Computed values

In2O3 (space group Ia-3) with 6.25% of the In atoms replaced by Zr (1.9×10²¹ cm⁻³), neutral dopant in a periodic supercell, site coordinated by 6 O, undoped r2SCAN lattice parameters, site symmetry 2, without SOC / TASK on r²SCAN geometries (remark: not checked against measurements; another form is close in energy, and other methods may prefer it) / ε_F − ε_c for the undoped host with a jellium background at matched electron concentration 1.611 eV
Ge-substituted GaN (P63mc, Ga-site dopant fraction 6.25%, dopant concentration 2.7×10²¹ cm⁻³), neutral dopants in a periodic supercell, undoped r2SCAN lattice parameters, without SOC / LAK on r²SCAN geometries (remark: not checked against measurements; the Fermi level is uncertain) / E_F − E_CBM 1.842 eV
cubic SiC (3C, F-43m) doped with 4.5×10²⁰ cm⁻³ Bi (0.926% of the C sites), neutral dopants in a periodic supercell, undoped r2SCAN lattice parameters, without SOC / DFT-r2SCAN (remark: not checked against measurements) / ε_F − ε_c for the undoped host with a jellium background at matched electron concentration 0.305 eV
R3m InGaZnO4 with 11.1% of the In atoms replaced by Ge (1.4×10²¹ cm⁻³), Ga and Zn ordered into separate layers, periodic impurities in the neutral charge state, lattice vectors from r2SCAN before doping, SOC off / LAK on r²SCAN geometries (remark: not checked against measurements) / E_F − E_CBM 1.311 eV
InAs (F-43m) with Ge on 1.56% of the In sites (2.8×10²⁰ cm⁻³), periodic array of neutral dopants, at the undoped r2SCAN+rVV10 lattice, no spin-orbit coupling / DFT-r2SCAN (remark: not checked against measurements; the sampled k-points may miss some valleys) / ε_F − ε_c for the undoped host with a jellium background at matched electron concentration 1.201 eV
InAs (F-43m) with S on 3.12% of the As sites (5.6×10²⁰ cm⁻³), periodic array of neutral dopants, at the undoped r2SCAN+rVV10 lattice, no spin-orbit coupling / HSE06 on r²SCAN geometries (remark: not checked against measurements; the sampled k-points may miss some valleys) / ε_F − ε_c for the undoped host with a jellium background at matched electron concentration 1.378 eV
Si3Ge (P-4m2) with Bi on 4.17% of the Si sites (1.5×10²¹ cm⁻³), ordered alloy, periodic array of neutral dopants, site beside 2 Si and 2 Ge, at the undoped r2SCAN lattice, site symmetry mm2, no spin-orbit coupling / LAK on r²SCAN geometries (remark: not checked against measurements; another form is close in energy, and other methods may prefer it; the sampled k-points may miss some valleys) / ε_F − ε_c for the undoped host with a jellium background at matched electron concentration 0.492 eV
Mo-doped SnO2 (P42/mnm, 2.08% of Sn sites substituted, 5.7×10²⁰ cm⁻³), neutral dopants in a periodic supercell, undoped r2SCAN lattice parameters, without SOC / DFT-r2SCAN (remark: not checked against measurements; dopant states pin the Fermi level, so the carrier count is an estimate) / E_F − E_CBM 0.323 eV
3C-SiC (F-43m) with N on 0.926% of the C sites (4.5×10²⁰ cm⁻³), periodic array of neutral dopants, at the undoped r2SCAN lattice, no spin-orbit coupling / DFT-r2SCAN (remark: not checked against measurements) / ε_F − ε_c for the undoped host with a jellium background at matched electron concentration 0.305 eV
3C-SiC (F-43m) with Sb on 0.926% of the Si sites (4.5×10²⁰ cm⁻³), periodic array of neutral dopants, at the undoped r2SCAN lattice, no spin-orbit coupling / TASK on r²SCAN geometries (remark: not checked against measurements) / E_F − E_CBM 0.322 eV
3C polytype of SiC (F-43m) with bismuth substituting for 6.25% of the silicon at a dopant density of 3.0×10²¹ cm⁻³, neutral dopants in a periodic supercell, undoped r2SCAN lattice parameters, without SOC / TASK on r²SCAN geometries (remark: not checked against measurements) / E_F − E_C (rigid-band approximation, undoped host at the same electron concentration) 1.031 eV / DOS at the Fermi level in the rigid-band approximation (undoped host, same electron density) 5.2e+21 per eV per cm³
4H-SiC (P63mc) with P on 2.78% of the C sites (1.3×10²¹ cm⁻³), periodic array of neutral dopants, site beside 4 Si (hexagonal), at the undoped r2SCAN lattice, site symmetry 3m, no spin-orbit coupling / TASK on r²SCAN geometries (remark: not checked against measurements; another form is close in energy, and other methods may prefer it) / ε_F − ε_c for the undoped host with a jellium background at matched electron concentration 0.433 eV
In2O3 (Ia-3) with Ti on 6.25% of the In sites (1.9×10²¹ cm⁻³), periodic array of neutral dopants, site beside 6 O, at the undoped r2SCAN lattice, site symmetry 2, no spin-orbit coupling / TASK on r²SCAN geometries (remark: not checked against measurements; another form is close in energy, and other methods may prefer it; the band is ill-defined, so it's taken as rigid; dopant states pin the Fermi level, so the carrier count is an estimate) / E_F − E_CBM 1.422 eV
3C polytype of SiC (F-43m) with phosphorus substituting for 3.12% of the carbon at a dopant density of 1.5×10²¹ cm⁻³, neutral dopants in a periodic supercell, undoped r2SCAN lattice parameters, without SOC / TASK on r²SCAN geometries (remark: not checked against measurements) / ε_F − ε_c for the undoped host with a jellium background at matched electron concentration 0.691 eV
ZnO (space group P6_3mc) doped with 8.8×10²⁰ cm⁻³ of In replacing 2.08% of the Zn atoms, neutral dopants in a periodic supercell, undoped r2SCAN lattice parameters, without SOC / TASK on r²SCAN geometries (remark: not checked against measurements) / E_F − E_C (rigid-band approximation, undoped host at the same electron concentration) 0.979 eV / DOS at the Fermi level in the rigid-band approximation (undoped host, same electron density) 1.7e+21 per eV per cm³
Zr-substituted ZnO (P63mc, Zn-site dopant fraction 6.25%, dopant concentration 2.6×10²¹ cm⁻³), neutral dopants in a periodic supercell, undoped r2SCAN lattice parameters, without SOC / HSE06 on r²SCAN geometries (remark: not checked against measurements) / E_F − E_CBM 2.488 eV
SiGe:P (F-43m, [P] = 1.5×10²¹ cm⁻³, 6.25% of the Ge sublattice), ordered-alloy model without spin-orbit coupling, periodic arrangement of neutral dopant atoms, undoped bulk r2SCAN cell dimensions / HSE06 on r²SCAN geometries (remark: not checked against measurements; the sampled k-points may miss some valleys) / E_F − E_CBM 0.361 eV
ZnO (space group P6_3mc) doped with 8.8×10²⁰ cm⁻³ of Ga replacing 2.08% of the Zn atoms, neutral dopants in a periodic supercell, undoped r2SCAN lattice parameters, without SOC / LAK on r²SCAN geometries (remark: not checked against measurements) / E_F − E_C (rigid-band approximation, undoped host at the same electron concentration) 1.024 eV / DOS at the Fermi level in the rigid-band approximation (undoped host, same electron density) 1.7e+21 per eV per cm³
In2O3 (space group Ia-3) with 6.25% of the In atoms replaced by Ge (1.9×10²¹ cm⁻³), neutral dopant in a periodic supercell, site coordinated by 6 O, undoped r2SCAN lattice parameters, site symmetry -3, without SOC / LAK on r²SCAN geometries (remark: not checked against measurements; another form is close in energy, and other methods may prefer it) / ε_F − ε_c for the undoped host with a jellium background at matched electron concentration 1.660 eV
Br-substituted ZnO (P63mc, O-site dopant fraction 2.78%, dopant concentration 1.2×10²¹ cm⁻³), neutral dopants in a periodic supercell, undoped r2SCAN lattice parameters, without SOC / HSE06 on r²SCAN geometries (remark: not checked against measurements) / E_F − E_CBM 1.204 eV
R3m InGaZnO4 with Si substituted for 6.25% of the In atoms (7.7×10²⁰ cm⁻³), Ga and Zn ordered into separate layers, periodic impurities in the neutral charge state, lattice vectors from r2SCAN before doping, SOC off / TASK on r²SCAN geometries (remark: not checked against measurements) / ε_F − ε_c for the undoped host with a jellium background at matched electron concentration 0.925 eV
ZnO (P63mc) with Sb on 2.78% of the Zn sites (1.2×10²¹ cm⁻³), periodic array of neutral dopants, at the undoped r2SCAN lattice, site symmetry 3m, no spin-orbit coupling / LAK on r²SCAN geometries (remark: not checked against measurements; another form is close in energy, and other methods may prefer it) / E_F − E_C (rigid-band approximation, undoped host at the same electron concentration) 1.181 eV / DOS at the Fermi level in the rigid-band approximation (undoped host, same electron density) 2e+21 per eV per cm³
R3m InGaZnO4 with 11.1% of the Ga atoms replaced by Sn (1.4×10²¹ cm⁻³), Ga and Zn ordered into separate layers, periodic impurities in the neutral charge state, lattice vectors from r2SCAN before doping, SOC off / TASK on r²SCAN geometries (remark: not checked against measurements) / ε_F − ε_c for the undoped host with a jellium background at matched electron concentration 1.262 eV
ZnO (space group P6_3mc) doped with 5.9×10²⁰ cm⁻³ of F replacing 1.39% of the O atoms, neutral dopants in a periodic supercell, undoped r2SCAN lattice parameters, without SOC / DFT-r2SCAN (remark: not checked against measurements) / ε_F − ε_c for the undoped host with a jellium background at matched electron concentration 0.872 eV
Sb-substituted Si3Ge (P-4m2, 6.25% of Ge atoms replaced, dopant density 7.5×10²⁰ cm⁻³), ordered-alloy model without spin-orbit coupling, periodic arrangement of neutral dopant atoms, undoped bulk r2SCAN cell dimensions / TASK on r²SCAN geometries (remark: not checked against measurements) / E_F − E_C (rigid-band approximation, undoped host at the same electron concentration) 0.456 eV / DOS at the Fermi level in the rigid-band approximation (undoped host, same electron density) 4e+21 per eV per cm³
4H-SiC (P63mc) doped with arsenic to 1.0×10²¹ cm⁻³ (2.08% of the silicon sites), ordered neutral k-site dopants, 4 C neighbors, undoped-host lattice (r2SCAN), site sym. 3m, w/o SOC / DFT-r2SCAN (remark: not checked against measurements; another form is close in energy, and other methods may prefer it) / E_F − E_C (rigid-band approximation, undoped host at the same electron concentration) 0.331 eV / DOS at the Fermi level in the rigid-band approximation (undoped host, same electron density) 6.6e+21 per eV per cm³
InGaZnO4 (R3m) with Y on 25% of the Zn sites (3.1×10²¹ cm⁻³), crystal with Ga and Zn in separate layers, periodic array of neutral dopants, at the undoped r2SCAN lattice, no spin-orbit coupling / LAK on r²SCAN geometries (remark: not checked against measurements) / E_F − E_CBM 1.893 eV
Fd-3m Si_(1−x)As_x with x = 0.781% (3.9×10²⁰ substitutional As atoms per cm³), neutral dopants in a periodic supercell, undoped r2SCAN lattice parameters, without SOC / HSE06 on r²SCAN geometries (remark: not checked against measurements) / ε_F − ε_c for the undoped host with a jellium background at matched electron concentration 0.167 eV
InAs:Sn (F-43m, [Sn] = 1.1×10²¹ cm⁻³, 6.25% of the In sublattice), neutral dopants in a periodic supercell, lattice constants fixed at the undoped r2SCAN+rVV10 values, without SOC / HSE06 on r²SCAN geometries (remark: not checked against measurements; the sampled k-points may miss some valleys) / ε_F − ε_c for the undoped host with a jellium background at matched electron concentration 1.519 eV
cubic SiC (3C, F-43m) doped with 7.6×10²⁰ cm⁻³ N (1.56% of the C sites), neutral dopants in a periodic supercell, undoped r2SCAN lattice parameters, without SOC / LAK on r²SCAN geometries (remark: not checked against measurements) / E_F − E_CBM 0.400 eV
SiGe:P (F-43m, [P] = 1.5×10²¹ cm⁻³, 6.25% of the Si sublattice), ordered-alloy model without spin-orbit coupling, periodic arrangement of neutral dopant atoms, undoped bulk r2SCAN cell dimensions / TASK on r²SCAN geometries (remark: not checked against measurements; the sampled k-points may miss some valleys) / E_F − E_CBM 0.344 eV
H-doped SnO2 (P42/mnm, 3.12% of O sites substituted, 1.7×10²¹ cm⁻³), neutral dopants in a periodic supercell, undoped r2SCAN lattice parameters, without SOC / HSE06 on r²SCAN geometries (remark: not checked against measurements; the Fermi level is uncertain) / E_F − E_CBM 1.136 eV